Calculated properties

compound, space group, system, functional, "interatomic distance d_Si–N from the defect Si, averaged over 3 adjacent N atoms [Å]"
β-silicon nitride, P63/m, "silicon-titanium pair (SiN–TiSi), charge +3, Cs symmetry", RPBE at r²SCAN's lattice, 1.716